HfZrCN (Pmn21)
functional: DFT (LDA)
remark: doubtful: it includes the strain energy of another functional's geometry
formation energy: -1.14 eV per atom

tetragonal Al4PdSi (I41/amd, no. 141)
functional: BLYP
remark: doubtful: it includes the strain energy of another functional's geometry
formation energy: -0.35 eV per atom